1. initially clean monoclinic HfO2(-111) with 5.3 S per nm² substituted for O, recoil ejection of HfS from the surface, collective outward surface-normal recoil of 19.02 eV on HfS with its co-shared ligands, 3 Hf-O, 2 Hf-S and 1 S-Hf substrate bonds, Hf 1.44 Å below the highest atom, 1.31 nm² cell, 0 K, one trajectory, ejecta = kicked atoms and ligands that came along, less those that separated: r2SCAN molecular dynamics (remark: may be off, as the trajectory didn't conserve energy well) kinetic energy of the departing fragment along the surface normal at t = 111.06 fs 5.53 eV, kinetic energy of the departing fragment along the surface normal at t = 135.06 fs 3.66 eV, kinetic energy of the departing fragment along the surface normal at t = 168.06 fs 1.74 eV, kinetic energy of the departing fragment along the surface normal at t = 216.06 fs 0.69 eV, kinetic energy of the departing fragment along the surface normal at t = 274.77 fs 0.94 eV, kinetic energy of the departing fragment along the surface normal at t = 334.42 fs 0.56 eV
2. initially bare Al(110), then modified (added Cl: 13.3 per nm²), recoil ejection of AlCl from the surface, kick along the outward normal to the group fragment of 1 Al and 1 Cl as a whole with ligands that it shared with its neighbours, which has 6 Al-Al and 1 Cl-Al bonds to the surface and whose Al lies 5.69 Å below the highest atom, 0.90 nm² cell at 0 K, one trajectory after a recoil of 6.039 eV, the departing fragment being the kicked atoms with any ligands that hung on them, less any that have broken away: r2SCAN molecular dynamics (remark: may be off, as the trajectory didn't conserve energy well) kinetic energy of the departing fragment along the surface normal at t = 13.57 fs 5.22 eV, kinetic energy of the departing fragment along the surface normal at t = 27.28 fs 3.68 eV, kinetic energy of the departing fragment along the surface normal at t = 44.15 fs 2.07 eV, kinetic energy of the departing fragment along the surface normal at t = 63.77 fs 1.16 eV, kinetic energy of the departing fragment along the surface normal at t = 97.7 fs 0.63 eV, kinetic energy of the departing fragment along the surface normal at t = 140.55 fs 0.21 eV
3. reconstructed OH-terminated amorphous InGaZnO4 surface with 1.7 HCl/nm² added, recoil ejection of GaCl from the surface, single trajectory, 9.045 eV kick to the whole GaCl group along the outward normal (3 Ga-O surface bonds, Ga 1.71 Å below the topmost atom), 1.16 nm² cell at 0 K, fragment taken as the kicked atoms with the ligands they carried, less any lost on the way: r2SCAN molecular dynamics (remark: may be off, as the trajectory didn't conserve energy well; a learned potential made the glass) kinetic energy of the departing fragment along the surface normal at t = 181.3 fs 0.67 eV, kinetic energy of the departing fragment along the surface normal at t = 238.68 fs 0.23 eV, kinetic energy of the departing fragment along the surface normal at t = 339.18 fs 0.23 eV, kinetic energy of the departing fragment along the surface normal at t = 442.68 fs 0.12 eV
4. monolayer MoS2 with F substituting for S at 8.6 per nm², recoil ejection of MoF from the surface, collective outward surface-normal recoil of 10.65 eV on MoF with its co-shared ligands, 3 Mo-S, 2 Mo-F and 2 F-Mo substrate bonds, Mo 1.90 Å below the highest atom, 1.40 nm² cell, 0 K, one trajectory, ejecta = kicked atoms and ligands that came along, less those that separated: r2SCAN molecular dynamics kinetic energy of the departing fragment along the surface normal at t = 140.5 fs 1.90 eV, kinetic energy of the departing fragment along the surface normal at t = 172.87 fs 0.87 eV, kinetic energy of the departing fragment along the surface normal at t = 215.37 fs 0.81 eV, kinetic energy of the departing fragment along the surface normal at t = 260.43 fs 0.81 eV